Q: What does LAK on r²SCAN geometries give for an In atom (neighbours O at 2.05, 2.17, 2.18, 2.19, 2.29 and 2.60 Å; nearest metal Zn at 3.14 Å; 4.47 Å from the defect) at an O vacancy (charge +1; the missing O was bonded to 2 Ga and 1 Zn; nearest metals Ga at 1.8 Å, Ga at 1.8 Å, Zn at 2.2 Å, Ga at 3.2 Å and In at 3.4 Å) in amorphous InGaZnO4 with a low mass density of 5.24 g cm⁻³ (remark: not checked against measurements; a learned potential made the glass; the isotropic part lacks core polarization; this form is never the stable one in HSE06)?
A: The ¹¹⁵In Fermi contact hyperfine coupling is 75.4 MHz, the ¹¹⁵In HFCC (smallest-magnitude principal component) is 72.7 MHz, the ¹¹⁵In hyperfine coupling tensor principal component (intermediate in magnitude) is 72.9 MHz and the ¹¹⁵In hyperfine coupling tensor principal component (largest in magnitude) is 80.4 MHz.

Q: What does LAK ΔSCF on r²SCAN geometries give for an O atom (bonded to 2 Hf at 2.00 to 2.03 Å and 1 Ti at 2.00 Å; 2.8 Å from the defect's centre; 2.0 Å into the amorphous HfO2 from the electrode's outer plane) at an O vacancy (1.8 Å into the amorphous HfO2 from the electrode's outer plane) in a stack of metal-insulator-metal stack (amorphous HfO2, Ti3AlC(001) electrodes) (remark: atoms' shifts narrowly missed their lab check; one small model of the interface; the stack's own moments are left out; the oxide's binding energies are probably too high)?
A: The O 1s XPS peak position in binding energy (E_F = 0, calibrated to one measured peak) is 530.76 eV.

Task: estimate the r²SCAN + SOC result for BaZnSi (No. 194) (r2SCAN-optimized geometry).
Answer: ρ₀λ product along a (constant mean free path approximation) 44.8 ×10⁻¹⁶ Ω m², (ρ₀λ)_c, constant mean free path 114 ×10⁻¹⁶ Ω m² and resistivity scaling figure of merit ρλ (constant-λ approximation, from orientation-averaged σ) 56.2 ×10⁻¹⁶ Ω m²

Q: What does HSE06-D3(BJ)//r²SCAN+rVV10 with a ωB97M-V cluster correction give for the etch step (*Si)2(*SiH)SiF + HF(g) → (*Si)(*SiH)SiF2 + *SiH (HF breaking the Si-Si back bond; biaxially strained by +2%) on (2×1)-reconstructed Si(100) surface with each dimer atom capped by a single H (in-plane cell area of 1.23 nm²) (remark: not checked against measurements)?
A: The energy change on adsorption of the intact reactant (negative if bound) is -0.35 eV and the product energy minus the sum of the isolated reactant energies is -0.96 eV.

Task: estimate the transition-state theory with Eckart tunneling on ωB97M-V//ωB97X-D3(BJ) result for the gas-phase reaction Si(CH3)3(OCH3) + SiH3OH → Si(CH3)3(OSiH3) + CH3OH (second reactant: a molecular model of a lone silanol, in its smallest model; surface modeled: silica) (remark: not checked against measurements).
Answer: log₁₀ of the rate coefficient in cm³ molecule⁻¹ s⁻¹ at 100 °C in the high-pressure limit -30.0, log₁₀ of the rate coefficient in cm³ molecule⁻¹ s⁻¹ at 200 °C in the high-pressure limit -27.0, log₁₀ of the rate coefficient in cm³ molecule⁻¹ s⁻¹ at 300 °C in the high-pressure limit -25.0 and log₁₀ of the rate coefficient in cm³ molecule⁻¹ s⁻¹ at 400 °C in the high-pressure limit -23.5

Q: What does rev-vdW-DF2 give for O adatom on Mo(110) precovered with 1.8 CH2CHCH2 per nm² (A = 1.12 nm²)?
A: The minimum adsorbate–surface O–Mo distance is 2.03 Å.

Task: estimate the ωB97M-V//ωB97X-D3(BJ) result for the gas-phase oxidative addition Pt(CH3)2(cod) + SiH4 → PtH(SiH3)(CH3)2(cod) (cod: 1,5-cyclooctadiene) (remark: this method missed its lab check on transition metals' reaction enthalpies; a species has a lower, rearranged form).
Answer: Δ_rH(298 K) 4.3 kJ/mol, ΔG_r at 1 bar and 100 °C 59.9 kJ/mol, ΔG_r at 1 bar and 200 °C 75.0 kJ/mol, ΔG_r at 1 bar and 300 °C 89.9 kJ/mol and ΔG_r at 1 bar and 400 °C 104.7 kJ/mol

Q: What does ωB97M-V//r²SCAN+rVV10 give for the reaction Al(dmae)2* + F* → Al vacancy + AlF(dmae)2(g) (dmae = 2-dimethylaminoethoxide) at a top Al atom (originally bonded to 6 F) on α-AlF3(01-12) at the hexacoordinated surface site (cell area 1.92 nm²) (remark: not checked against measurements; crowded by its periodic images)?
A: The ΔE_des of the etch product is 5.85 eV.

Q: What does r²SCAN+rVV10 give for the band of the symmetric Si-C stretch of CH3 bonded to Si (mixed with the wag of NH2 bonded to Al; one mode per cell) at the reacting site after the step N-H* + SiMe3(NMe2) → N-SiMe3* + HNMe2 on AlN(10-10), with one NH2 on each top Al and one H on each top N (0.9 nm² cell) (remark: the product may have lower forms; less sure, as it couples to atoms that were held)?
A: The relative weight of the specified vibration in the band is 21 %.

Task: estimate the LAK on r²SCAN geometries result for an O atom (neighbours Zn at 1.91 Å (which has 4 O), Zn at 1.98 Å (4 O), In at 2.10 Å (4 O); 1.74 Å from the defect) at an O vacancy (charge +2; the missing O was bonded to 2 In and 2 Zn; nearest metals In at 2.2 Å, Zn at 2.2 Å, Zn at 2.2 Å, In at 2.3 Å and Zn at 3.6 Å) in amorphous multicomponent oxide with In, Ga and Zn cations in a mole ratio of 5:1:6 (remark: such values missed their lab check; a learned potential made the glass; includes a lasting rearrangement of the glass).
Answer: ¹⁷O NMR quadrupolar coupling parameter C_Q 4.64 MHz and η_Q 0.50

Q: What does PBE0-D3(BJ)//ωB97X-D3(BJ) give for a ligand-transfer intermediate in the gas-phase reaction IrCl3 + Al(CH3)3 → Ir(CH3)Cl2 + Al(CH3)2Cl (triplet, with both the old and the new bonds, off the path) (remark: not checked against measurements; strong spin-orbit coupling is left out)?
A: The ΔH(298 K) relative to separated reactants is -179.8 kJ/mol.

Task: estimate the HSE06 (partly with r²SCAN force constants) + T-matrix and Boltzmann transport result for a gold-for-silicon substitution (AuSi) in beta-trisilicon tetranitride (No. 176) (charge state -3, off-center Au, free-carrier scattering neglected, defect concentration 1×10²⁰ cm⁻³) (remark: the same calculation in r2SCAN missed its lab check on dopants that give free carriers; the defect's scattering is probably a little low; this method makes the pure crystal's conductivity far too high).
Answer: in-plane (⊥ c) lattice thermal conductivity at 300 K 33.6 W/mK and c-axis lattice thermal conductivity κ_L at 300 K 63.3 W/mK

Task: estimate the harmonic transition-state theory on RPBE//rev-vdW-DF2 result for CH2NH* → CHNH* + H* on Al/Rh-terminated RhAl(110).
Answer: log₁₀ of the forward rate constant k_f (s⁻¹) at 200 °C 10.5, log₁₀ of the forward rate constant k_f (s⁻¹) at 300 °C 10.9, log₁₀ of the forward rate constant k_f (s⁻¹) at 400 °C 11.3, log10 k_b (s⁻¹ per site, unit coverages) at 300 °C 7.6 and log10 of the reactive sticking coefficient at 300 °C -2.6

Task: estimate the PBEsol on r²SCAN+rVV10 geometries result for an unsupported 6-cation-layer ZrO2 (110) slab cleaved from the tetragonal P42/nmc phase (orientation given for a 3.6 × 3.6 × 5.2 Å bulk cell, each surface carrying 2 adsorbed HF per 26 Å²) (remark: not checked against measurements; sensitive to the arrangement of H).
Answer: magnitude of the vacuum potential step across the slab 0.00 eV

Q: What does LAK on r²SCAN geometries give for a Ga atom (bonded to 4 O; 3.88 Å from the defect) at an O vacancy holding one H (charge -1; as H on metal; the missing O was bonded to 4 Zn; nearest metals Zn at 1.4 Å, Zn at 1.6 Å, Zn at 1.8 Å, Zn at 2.2 Å and Zn at 3.6 Å) in amorphous Ga-Zn-O with Ga:Zn = 1:5 (remark: such values missed their lab check; a learned potential made the glass; metals trap two of the electrons, and in HSE06 such forms are almost never as stable as charge +1)?
A: The ⁷¹Ga quadrupole coupling constant (C_Q) is 29.8 MHz.

Task: estimate the a collision-limit estimate on CCSD(T)//PBE0-D3(BJ) result for the gas-phase reaction Zr(NMe2)3(OtBu) → Zr(NMe2)2(OtBu) + NMe2 (remark: not checked against measurements).
Answer: common logarithm of an upper bound on the high-pressure-limit rate constant in s⁻¹ at 200 °C -20.7, common logarithm of an upper bound on the high-pressure-limit rate constant in s⁻¹ at 300 °C -13.6 and common logarithm of an upper bound on the high-pressure-limit rate constant in s⁻¹ at 400 °C -8.6